First-principles data

- hexagonal Gd2O3: r2SCAN (remark: doubtful: it includes the strain energy of another functional's geometry) total energy with respect to the Ia-3 structure 30.56 meV per atom
- monoclinic Y2O3 [C2/m]: LDA (remark: doubtful: it includes the strain energy of another functional's geometry) total energy with respect to the Ia-3 structure 21.62 meV per atom
- In2O3 [P-3m1]: PBEsol total energy with respect to the Ia-3 structure 157.1 meV per atom